NaSn2(PO4)3 (R-3c) | r2SCAN | formation energy relative to the convex hull: 0.0 meV per atom | cohesive energy of the solid: 5.15 eV per atom | ρ: 3.75 g/cm3 | formation energy with SOC: -2.265 eV per atom
HfTi4Nb2 (R-3m) | r2SCAN | NN Ti–Nb separation: 2.78 angstrom | closest Ti–Ti contact distance: 2.85 angstrom | NN Hf–Ti separation: 2.88 angstrom
Sr3Pt4Sn4 (I-43m) | r2SCAN | small-sphere absorption in water over the 400–700 nm range: 25 μm²/μm³ | small-sphere absorption in water over the 700–1350 nm range: 4.9 μm²/μm³
MgMnSbO6 (P-31c) | r2SCAN+U | average QTAIM charge of Mg: 1.78 e | average QTAIM charge of Mn: 2.04 e | average QTAIM charge of Sb: 3.06 e | average QTAIM charge of O: -1.15 e
Rb2Pu(PO4)2 (P-3) | r2SCAN | cell volume per atom: 17.9 A^3/atom
TlSrMnBr6 (P-3) | r2SCAN+U+rVV10 | abs(m_spin) on Mn (SOC): 4.44 μB
Ba4AgGa3 (Pmm2) | r2SCAN | V_zz(Ag): -10.5 ×10²¹ V/m² | η_Q(Ag): 0.19
LaPd3Si2 (C2/m) | r2SCAN | NN Pd–Si separation: 2.38 angstrom | NN La–Si separation: 3.13 angstrom
TiCo6Ge6 (P6/mmm) | r2SCAN | V_zz(Ti): -4.48 ×10²¹ V/m² | η_Q(Ti): 0.00 | magnitude of the Ti quadrupole coupling constant: 26.7 MHz | highest-frequency Ti NQR line: 5.73 MHz | V_zz(Co): 1.76 ×10²¹ V/m² | η_Q(Co): 0.53
Na4IrO5 (I4) | r2SCAN shifted to the HSE06 gap | computed blueshift of the absorption onset from the bandgap: 0.13 eV | direct absorption onset at α = 10 μm⁻¹: 2.45 eV | direct-transition absorption coefficient α(589 nm): 0.18 per μm | photovoltaic efficiency limit of a 0.5 μm film from direct optical transitions: 16.3 %
Ba2SiP2 (P2_1/c) | r2SCAN+rVV10 | linear pressure coefficient of E_g: -11.5 meV/GPa | computed dE_g/d ln V: 0.49 eV | computed dE_g^dir/d ln V: 0.44 eV | K: 43.1 GPa
Fr3Hg2F7 (I4/mmm) | r2SCAN shifted to the HSE06 gap | long-wavelength limit of the optical refractive index n_∞: 1.67 | ε_∞: 2.79 | n(589 nm): 1.70 | zero-frequency electronic birefringence Δn(0): 0.004 | Δn at 589 nm: 0.003 | Abbe no.: 38